With PBEsol+D3(BJ), we obtain for a 2D form of antimony trisulfide an IP of 5.24 eV.